[r2SCAN with HSE06 band edges] IrSi–GaN(0001) interface (remark: this method failed its lab check): Schottky barrier Φ_n = 2.00 eV, Schottky barrier Φ_p = 1.15 eV
[r2SCAN+rVV10 with HSE06 band edges] MgGa2O4(001) with an In(101) overlayer: Schottky barrier Φ_n = 0.96 eV
[r2SCAN+rVV10 with HSE06 band edges] P6/mmm LaZn5(10-10) on I-42m Cu2CdSnS4(001) (remark: this method failed a lab check: a barrier's change between two metals on one substrate): Schottky barrier Φ_n = 0.32 eV, Schottky barrier Φ_p = 0.75 eV
[r2SCAN+rVV10 with HSE06 band edges] Fm-3m HfC(100) on P63/mmc BaNiO3(11-20) (remark: this method failed a lab check: a barrier's change between two metals on one substrate): Schottky barrier Φ_n = 0.56 eV, Schottky barrier Φ_p = 2.64 eV
[r2SCAN+rVV10 with HSE06 band edges] tetragonal YSi2(101) on a trigonal Li2CeP2(10-11) substrate (remark: this method failed a lab check: a barrier's change between two metals on one substrate): Schottky barrier Φ_n = 0.38 eV, Schottky barrier Φ_p = 1.06 eV
[r2SCAN with HSE06 band edges] VCoSi–4H-SiC(000-1) interface (remark: this method failed its lab check): Schottky barrier Φ_n = 1.54 eV, Schottky barrier Φ_p = 1.59 eV
[r2SCAN with HSE06 band edges] La2Sn5 on InP(001) (remark: this method failed its lab check): Schottky barrier Φ_n = -0.17 eV, Schottky barrier Φ_p = 1.50 eV
[r2SCAN+rVV10 with HSE06 band edges] tetragonal Sn(100) on a cubic ZnAl2O4(111) substrate (remark: this method failed a lab check: a barrier's change between two metals on one substrate): Schottky barrier Φ_n = 2.42 eV, Schottky barrier Φ_p = 3.62 eV
[r2SCAN with HSE06 band edges] NbS–AlN(000-1) interface (remark: this method failed its lab check): Schottky barrier Φ_n = 2.95 eV, Schottky barrier Φ_p = 2.66 eV
[r2SCAN+rVV10 with HSE06 band edges] cubic HfB12(110) on a cubic CdSe(110) substrate (remark: this method failed a lab check: a barrier's change between two metals on one substrate): Schottky barrier Φ_n = 0.02 eV, Schottky barrier Φ_p = 1.37 eV
[r2SCAN with HSE06 band edges] Sc5Si3–Si(001) interface, with interfacial Pt (remark: this method failed its lab check): Schottky barrier Φ_n = 0.23 eV, Schottky barrier Φ_p = 0.89 eV
[r2SCAN+rVV10 with HSE06 band edges] Fm-3m NbN(100) on P42/ncm AuBr(001) (remark: this method failed a lab check: a barrier's change between two metals on one substrate): Schottky barrier Φ_n = 1.71 eV, Schottky barrier Φ_p = 0.79 eV
[r2SCAN with HSE06 band edges] Sm on AlAs(110) (remark: this method failed a lab check: a barrier's change between two contacts on one III–V crystal; this method failed a lab check: a barrier's change between two nitrides or other such compounds on Si or Ge; 4f levels left out): Schottky barrier Φ_n = 0.52 eV, Schottky barrier Φ_p = 1.47 eV
[r2SCAN+rVV10 with HSE06 band edges] ζ-Fe2N-type W2C(010) on a tetragonal TeO2(100) substrate (remark: this method failed a lab check: a barrier's change between two metals on one substrate): Schottky barrier Φ_n = 1.97 eV, Schottky barrier Φ_p = 2.16 eV
[r2SCAN+rVV10 with HSE06 band edges] tetragonal CoPt(101) on a cubic Mg2Sn(111) substrate (remark: this method failed a lab check: a barrier's change between two metals on one substrate): Schottky barrier Φ_n = 0.04 eV, Schottky barrier Φ_p = 0.00 eV
[r2SCAN+rVV10 with HSE06 band edges] hexagonal AuSn(0001) on an orthorhombic Si2N2O(100) substrate (remark: this method failed a lab check: a barrier's change between two metals on one substrate): Schottky barrier Φ_n = 3.83 eV, Schottky barrier Φ_p = 2.82 eV
[r2SCAN+rVV10 with HSE06 band edges] KBr(001) with a Tl(0001) overlayer: Schottky barrier Φ_n = 2.13 eV
[r2SCAN+rVV10 with HSE06 band edges] cubic HoTl(110) on a cubic TiNiSn(110) substrate (remark: this method failed a lab check: a barrier's change between two metals on one substrate; 4f levels left out): Schottky barrier Φ_n = 0.08 eV, Schottky barrier Φ_p = 0.52 eV
[r2SCAN+rVV10 with HSE06 band edges] face-centered cubic Pt(100) on a monoclinic HfSe3(001) substrate (remark: this method failed a lab check: a barrier's change between two metals on one substrate): Schottky barrier Φ_n = 0.09 eV, Schottky barrier Φ_p = 0.73 eV
[r2SCAN with HSE06 band edges] Mg2Au–SiGe(001) interface (remark: this method failed its lab check): Schottky barrier Φ_n = 0.61 eV, Schottky barrier Φ_p = 0.42 eV
[r2SCAN+rVV10 with HSE06 band edges] R-3m B13C2(0001) on F-43m AlAs(110) (remark: this method failed a lab check: a barrier's change between two metals on one substrate): Schottky barrier Φ_n = 0.99 eV, Schottky barrier Φ_p = 0.99 eV
[r2SCAN+rVV10 with HSE06 band edges] oP10-CrB4(101) on an orthorhombic BaI2(100) substrate (remark: this method failed a lab check: a barrier's change between two metals on one substrate): Schottky barrier Φ_n = 1.84 eV, Schottky barrier Φ_p = 2.06 eV
[r2SCAN with HSE06 band edges] RhSi on Si(110), with segregated Mg (remark: this method failed its lab check): Schottky barrier Φ_n = 0.56 eV, Schottky barrier Φ_p = 0.56 eV
[r2SCAN with HSE06 band edges] IrSi–Si(111) interface, with interfacial Al (remark: this method failed its lab check): Schottky barrier Φ_n = 0.69 eV, Schottky barrier Φ_p = 0.43 eV
[r2SCAN with hybrid band edges] amorphous Hf0.9In0.1O1.95 on GaN (remark: a learned potential made the glass; this method failed a lab check: barrier for electrons): conduction band offset E_c(Hf0.9In0.1O1.95) − E_c(GaN) = 1.354 eV
[r2SCAN+rVV10 with HSE06 band edges] YTaO4(−111) with a Cu(001) overlayer: Schottky barrier Φ_n = 1.57 eV
[r2SCAN+rVV10 with HSE06 band edges] cubic Laves phase MgCu2(111) on a hexagonal perovskite Ba5Ta4O15(0001) substrate (remark: this method failed a lab check: a barrier's change between two metals on one substrate): Schottky barrier Φ_n = 0.20 eV, Schottky barrier Φ_p = 4.15 eV
[r2SCAN+rVV10 with HSE06 band edges] cubic ScAl3(110) on a trigonal CaMg2N2(10-11) substrate (remark: this method failed a lab check: a barrier's change between two metals on one substrate): Schottky barrier Φ_n = 1.10 eV, Schottky barrier Φ_p = 2.21 eV
[r2SCAN+rVV10 with HSE06 band edges] tetragonal zirconia-structured HfO2(101) with a Hf(0001) overlayer: Schottky barrier Φ_n = 1.38 eV [experiment: Hf on HfO2: Schottky barrier for electrons = 2.15 eV (passive or anodic film on its parent metal, in electrolyte, internal photoemission)]
[r2SCAN with HSE06 band edges] HfSi on Si(111), with segregated Er (remark: this method failed its lab check; 4f levels left out): Schottky barrier Φ_n = 0.32 eV, Schottky barrier Φ_p = 0.80 eV
[r2SCAN with HSE06 band edges] NiSi–CdS(0001) interface (remark: this method failed a lab check: a barrier's change between two contacts on one III–V crystal; this method failed a lab check: a barrier's change between two nitrides or other such compounds on Si or Ge): Schottky barrier Φ_n = 0.38 eV, Schottky barrier Φ_p = 1.78 eV
[r2SCAN with HSE06 band edges] Y5Sn3–4H-SiC(000-1) interface (remark: this method failed its lab check): Schottky barrier Φ_n = 1.68 eV, Schottky barrier Φ_p = 1.46 eV